{"formula": "Fe3Co2Pd", "sg": "P4/mmm", "case": "(110) facet, 5.8 Å film", "xc": "DFT (PBEsol)", "mean distance to the nearest neighbour [Å]": 2.409, "distance between the film's outermost nuclei [Å]": 4.031, "shortest distance between two atoms [Å]": 2.344}
{"formula": "InAlS3", "sg": "Cmc21", "case": "freestanding sheet, 2 layers", "xc": "HSE06+D3", "mean distance to the nearest neighbour [Å]": 2.307, "height between the outermost atoms [Å]": 16.94, "mean spacing of the layers [Å]": 9.812}
{"formula": "RbLiPbCl6", "sg": "P312", "case": "(11-20) surface, 13.2 Å film", "xc": "hybrid DFT (HSE06)", "mean distance to the nearest neighbour [Å]": 2.527, "distance between the film's outermost nuclei [Å]": 13.12, "shortest distance between two atoms [Å]": 2.171}
{"formula": "Y4C2Te", "sg": "R-3m", "case": "(11-20) surface, 9.2 Å film", "xc": "DFT (r2SCAN)", "mean distance to the nearest neighbour [Å]": 2.463, "distance between the film's outermost nuclei [Å]": 8.683, "shortest distance between two atoms [Å]": 2.272}